Task: estimate the r2SCAN result for an O atom (bonded to 1 In, 1 Ga and 2 Zn; 2.53 Å from the defect) at an O vacancy holding one H (charge +1; as H on metal; the missing O was bonded to 2 Ga and 1 Zn; nearest metals Ga at 1.8 Å, Zn at 2.0 Å, Ga at 2.7 Å, Zn at 3.1 Å and Zn at 3.6 Å) in low-density non-crystalline InGaZnO₄ (mass density 5.24 g/cm³) (remark: such values missed their lab check; a learned potential made the glass; the sign means little, as η is near 1).
Answer: nuclear quadrupole coupling constant C_Q of ¹⁷O 1.03 MHz and EFG tensor asymmetry 0.98